DFT results

When the platinum(001)/titanium dioxide (100) (rutile structure) interface is calculated with r2SCAN+rVV10 (remark: this method failed a lab check: a work of adhesion's change between two substrates), the work of separation is 0.87 J/m², the work of adhesion (at most twice the metal's surface energy) is 0.87 J/m² and the contact angle is 131 degrees.
We ran r2SCAN+rVV10 on La(111) on Mo2B(101) (CuAl2 structure) and found that its work of separation is 3.36 J/m², its work of adhesion (at most twice the metal's surface energy) is 1.70 J/m², its contact angle is 0 degrees and its spacing is 2.09 Å.
We ran r2SCAN+rVV10 on the molybdenum diboride (01-12)/rubidium hexachlorostannate (111) interface (remark: this method failed a lab check: work of separation) and found that its work of separation is 1.31 J/m².
We ran r2SCAN+rVV10 on Zn(0001) on TiSi2(001) (C49 structure) and found that its work of separation is 1.55 J/m², its work of adhesion (at most twice the metal's surface energy) is 1.15 J/m², its contact angle is 0 degrees and its spacing is 1.98 Å.
We ran r2SCAN+rVV10 on the manganese titanate (01-12)/hafnium oxide (011) (Pbca) interface and found that its work of separation is 1.93 J/m², its shortest distance across is 1.90 Å and its interface dipole is -0.23 eV.
When the silver(001)/La-terminated lanthanum oxyorthosilicate (010) (X1 oxyorthosilicate type) interface is calculated with r2SCAN+rVV10 (remark: this method failed a lab check: a work of adhesion's change between two substrates), the work of separation is 0.65 J/m², the work of adhesion (at most twice the metal's surface energy) is 0.65 J/m² and the contact angle is 120 degrees.
We ran r2SCAN+rVV10 on the calcium fluoride (110)/calcium cyanamide (01-12) interface and found that its work of separation is 1.15 J/m², its shortest distance across is 2.42 Å and its interface dipole is -1.31 eV.
We ran r2SCAN+rVV10 on the tantalum carbide (100)/strontium indate (001) interface (remark: this method failed a lab check: work of separation) and found that its work of separation is 1.75 J/m².
When the silver subfluoride (01-11)/boron phosphide (110) interface is calculated with r2SCAN+rVV10 (remark: this method failed a lab check: work of separation), the work of separation is 1.92 J/m².
We ran r2SCAN+rVV10 on the hafnium(10-10)/lanthanum oxyselenide (01-11) interface (remark: this method failed a lab check: work of separation) and found that its work of separation is 1.66 J/m².
We ran r2SCAN+rVV10 on the molybdenum(111)/Bi2Te2Se(0001) interface (remark: this method failed a lab check: work of separation) and found that its work of separation is 1.97 J/m².
When P63/mmc La(0001) on Cmcm BaPdS2(110) is calculated with r2SCAN+rVV10 (remark: this method failed a lab check: work of separation), the work of separation is 3.12 J/m².
We ran r2SCAN+rVV10 on Pnma Pd3B(001) on F-43m SiC(110) (remark: this method failed a lab check: work of separation) and found that its work of separation is 3.40 J/m².
When P-3m1 SnSe2(0001) on P63/mmc WS2(0001) is calculated with r2SCAN+rVV10, the work of separation is 0.28 J/m², the shortest distance across is 3.48 Å and the interface dipole is -0.04 eV.
We ran r2SCAN+rVV10 on the tantalum diarsenide (100)/silicon carbide (110) (F-43m) interface (remark: this method failed a lab check: work of separation) and found that its work of separation is 2.32 J/m².
When P63/mmc Lu(10-11) on F-43m YNiSb(110) is calculated with r2SCAN+rVV10 (remark: this method failed a lab check: work of separation), the work of separation is 2.36 J/m².
When the AlB2-type yttrium disilicide (10-10)/Co2FeSi(100) interface is calculated with r2SCAN+rVV10, the work of separation is 5.54 J/m², the shortest distance across is 2.30 Å and the contact potential is 0.21 eV.
When the yttrium(0001)/Ti-terminated pentatitanium trisilicide (0001) (Mn5Si3 type) interface is calculated with r2SCAN+rVV10, the work of separation is 2.67 J/m², the work of adhesion (at most twice the metal's surface energy) is 2.42 J/m², the contact angle is 0 degrees and the spacing is 1.81 Å.
We ran r2SCAN+rVV10 on the tetragonal zirconia(100)/dysprosium oxide (110) interface and found that its work of separation is 3.19 J/m², its shortest distance across is 2.10 Å and its interface dipole is 0.95 eV.
When Au(111) on In2O3(11−20) (corundum structure) is calculated with r2SCAN+rVV10 (remark: this method failed a lab check: a work of adhesion's change between two substrates), the work of separation is 1.12 J/m², the work of adhesion (at most twice the metal's surface energy) is 1.12 J/m² and the contact angle is 95 degrees.
We ran r2SCAN+rVV10 on the CuAu3(111)/thorium(IV) nitride (0001) interface (remark: this method failed a lab check: work of separation) and found that its work of separation is 1.37 J/m².
We ran r2SCAN+rVV10 on the CuZn(110)/B-terminated rhenium diboride (0001) (rhenium diboride type) interface and found that its work of separation is 2.24 J/m², its work of adhesion (at most twice the metal's surface energy) is 2.24 J/m², its contact angle is 67 degrees and its spacing is 1.81 Å.
We ran r2SCAN+rVV10 on Fm-3m Au(110) on Fddd SrN6(011) (remark: this method failed a lab check: work of separation) and found that its work of separation is 0.53 J/m².
We ran r2SCAN+rVV10 on Pm-3m TbMg(111) on P-3m1 La2O3(0001) (remark: this method failed a lab check: work of separation) and found that its work of separation is 1.31 J/m².
We ran r2SCAN+rVV10 on the scandium(0001)/magnesium aluminate (001) (spinel type) interface (remark: this method failed its lab check) and found that its work of separation is 1.41 J/m², its work of adhesion (at most twice the metal's surface energy) is 1.41 J/m² and its contact angle is 93 degrees.
We ran r2SCAN+rVV10 on the tungsten(110)/lead(II) oxide (001) (litharge type) interface (remark: this method failed its lab check) and found that its work of separation is 1.00 J/m², its work of adhesion (at most twice the metal's surface energy) is 1.00 J/m² and its contact angle is 138 degrees.
When the yttrium scandate (110)/hexagonal gallium nitride (10-10) interface is calculated with r2SCAN+rVV10, the work of separation is 2.00 J/m², the shortest distance across is 1.89 Å and the interface dipole is -0.31 eV.
We ran r2SCAN+rVV10 on the aluminum(111)/hexagonal silicon nitride (0001) interface (remark: this method failed a lab check: work of separation) and found that its work of separation is 2.62 J/m².
When the barium stannate (110)/ZrGeTe4(010) interface is calculated with r2SCAN+rVV10, the work of separation is 0.47 J/m², the shortest distance across is 2.43 Å and the interface dipole is 0.12 eV.
We ran r2SCAN+rVV10 on Tl(0001) on MoC(10−11) (tungsten carbide structure) and found that its work of separation is 1.73 J/m², its work of adhesion (at most twice the metal's surface energy) is 0.94 J/m², its contact angle is 0 degrees and its spacing is 2.56 Å.
We ran r2SCAN+rVV10 on P4/nmm ZrSiSe(001) on Pmc21 ScAlN2(010) [wurtzite (10-10)] (remark: this method failed a lab check: work of separation) and found that its work of separation is 0.77 J/m².
When the gold(001)/vanadium disilicide (0001) (C40 type) interface is calculated with r2SCAN+rVV10, the work of separation is 2.64 J/m², the work of adhesion (at most twice the metal's surface energy) is 2.64 J/m² and the spacing is 2.07 Å.